Calculated properties

Formula	Space group	System	Method	Remark	Surface energy γ [J m-2]
Ni3Ga3Si4(321) surface	Im-3m, no. 229	treated as non-magnetic	r2SCAN	-	1.15
ThCr2Si2-type ScCo2Si2(104) surface	-	treated as non-magnetic	PBEsol	-	2.17
Pt2SnO6(001) surface	C2/m, no. 12	-	r2SCAN	may be polar	0.41
K2CuHgSiAs3(010) surface	Pm, no. 6	-	r²SCAN+rVV10	may be polar	0.62
TiSnCl6(2-1-13) surface	R3, no. 146	-	r²SCAN+rVV10	-	0.23
BaGa3AlThN6(100) surface	P1, no. 1	-	r2SCAN	-	1.15
Cd6InSb4I3(10-10) surface	R3, no. 146	-	r2SCAN	-	0.27
BaNi3Ge2(11-20) surface	P63/mmc, no. 194	treated as non-magnetic	r2SCAN	-	1.07
YBiO4(11-1) surface	P2/c, no. 13	-	r2SCAN	-	0.88
Ac2BiO2(311) surface	Cmce, no. 64	-	r²SCAN+rVV10	perhaps lowered by a distortion	0.89
Cu2CdSiTeSe3(001) surface	Cm, no. 8	-	r2SCAN	may be polar	0.68
Ca3MgS4(110) surface	P4/mmm, no. 123	-	r2SCAN	-	0.45
TlGe2PTe4(01-18) surface	R3m, no. 160	-	r2SCAN	-	0.21
α-germanium monosulfide(001) surface	-	-	r²SCAN+rVV10	-	0.36
Ge4TeO11(100) surface	P-1, no. 2	-	r2SCAN	-	1.05
Pd3PtZn4(100) surface	I4/mmm, no. 139	-	r2SCAN	-	1.56